DFT results

| crystal | space group | case | theory | remark | result |
|---|---|---|---|---|---|
| cubic GeO<sub>6</sub>Sr<sub>2</sub>Ti | Fm-3m, cubic | Au interstitial (Au<sub>i</sub>) | r2SCAN, against HSE06's band edges | - | donor ionisation energy (E<sub>C</sub> − E<sub>D</sub>) 1.07 eV; energy of the defect's acceptor level (E<sub>VBM</sub> = 0) 3.32 eV; energy separation between the deepest defect level and the nearest band edge 2.13 eV |
| In6WO12 | R-3 | Zn on In's site | r2SCAN, against HSE06's band edges | - | donor ionisation energy (E<sub>C</sub> − E<sub>D</sub>) 2.44 eV; energy of the defect's acceptor level (E<sub>VBM</sub> = 0) 1.26 eV; energy separation between the deepest defect level and the nearest band edge 1.26 eV |
| Al<sub>2</sub>O<sub>4</sub>Zn spinel | - | Ag interstitial (Ag<sub>i</sub>) | r2SCAN, against HSE06's band edges | - | donor ionisation energy (E<sub>C</sub> − E<sub>D</sub>) 1.05 eV; energy separation between the deepest defect level and the nearest band edge 1.28 eV |
| inverse spinel Ga<sub>2</sub>MgO<sub>4</sub> | Imma, orthorhombic | H interstitial (H<sub>i</sub>) | r2SCAN, against HSE06's band edges | - | donor ionisation energy (E<sub>C</sub> − E<sub>D</sub>) 0.41 eV; energy of the defect's acceptor level (E<sub>VBM</sub> = 0) 4.14 eV; energy separation between the deepest defect level and the nearest band edge 0.41 eV; formation energy of interstitial H⁺ with the Fermi level at the valence band maximum (H<sub>2</sub> gas reference) -1.65 eV |
| rhombohedral CaPbTe<sub>2</sub> | R-3m, rhombohedral | H interstitial (H<sub>i</sub>) | r2SCAN+rVV10, against HSE06's band edges | - | donor ionisation energy (E<sub>C</sub> − E<sub>D</sub>) 1.23 eV; energy of the defect's acceptor level (E<sub>VBM</sub> = 0) 0.80 eV; energy separation between the deepest defect level and the nearest band edge 0.80 eV; formation energy of interstitial H⁺ with the Fermi level at the valence band maximum 1.29 eV |
| tetragonal AgAu<sub>2</sub>NbTe<sub>4</sub> | P-42m, tetragonal | H interstitial (H<sub>i</sub>) | r2SCAN+rVV10, against HSE06's band edges | - | donor ionisation energy (E<sub>C</sub> − E<sub>D</sub>) 1.09 eV; energy of the defect's acceptor level (E<sub>VBM</sub> = 0) 0.37 eV; energy separation between the deepest defect level and the nearest band edge 0.37 eV; formation energy of interstitial H⁺ with the Fermi level at the valence band maximum 1.49 eV |
| monoclinic Ba<sub>3</sub>Bi<sub>4</sub>Br<sub>8</sub>I<sub>4</sub>Sr<sub>9</sub> | C2/m, monoclinic | H interstitial (H<sub>i</sub>) | r2SCAN, against HSE06's band edges | - | donor ionisation energy (E<sub>C</sub> − E<sub>D</sub>) 1.37 eV; energy separation between the deepest defect level and the nearest band edge 0.61 eV; energy of the defect's acceptor level (E<sub>VBM</sub> = 0) 0.61 eV; formation energy of interstitial H⁺ with the Fermi level at the valence band maximum 0.89 eV |
| monoclinic Ge<sub>2</sub>I<sub>6</sub>Zn | Cm, monoclinic | substitutional Ga on the Ge site (Ga<sub>Ge</sub>) | r2SCAN, against HSE06's band edges | - | donor ionisation energy (E<sub>C</sub> − E<sub>D</sub>) 1.78 eV; energy separation between the deepest defect level and the nearest band edge 1.10 eV; energy of the defect's acceptor level (E<sub>VBM</sub> = 0) 1.10 eV |
| CdInAlGeP4 | I-4 | Si on Al's site | a hydrogen-like model (on r2SCAN's band mass) | a hydrogen-like estimate | donor ionisation energy (E<sub>C</sub> − E<sub>D</sub>) 0.02 eV; energy separation between the deepest defect level and the nearest band edge 0.02 eV |
| orthorhombic Ge<sub>2</sub>I<sub>6</sub>Sn | Fdd2, orthorhombic | substitutional Te on the I site (Te<sub>I</sub>) | r2SCAN+rVV10, against HSE06's band edges | - | donor ionisation energy (E<sub>C</sub> − E<sub>D</sub>) 2.07 eV; dopant acceptor ionization energy E<sub>A</sub> − E<sub>V</sub> 0.52 eV; energy separation between the deepest defect level and the nearest band edge 0.52 eV |
| tetragonal As<sub>3</sub>BGa<sub>2</sub> | P4<sub>2</sub>/mnm, tetragonal | H interstitial (H<sub>i</sub>) | r2SCAN, against HSE06's band edges | - | donor ionisation energy (E<sub>C</sub> − E<sub>D</sub>) 0.80 eV; energy separation between the deepest defect level and the nearest band edge 0.28 eV; energy of the defect's acceptor level (E<sub>VBM</sub> = 0) 0.28 eV; formation energy of interstitial H⁺ with the Fermi level at the valence band maximum 1.43 eV |
| CuMgBeAlS4 | I-4 | Ni on Cu's site | r2SCAN, against HSE06's band edges | - | donor ionisation energy (E<sub>C</sub> − E<sub>D</sub>) 2.39 eV; energy separation between the deepest defect level and the nearest band edge 1.11 eV; energy of the defect's acceptor level (E<sub>VBM</sub> = 0) 2.84 eV; classical capture barrier 3.95 eV; photon energy at the acceptor emission maximum 2.11 eV |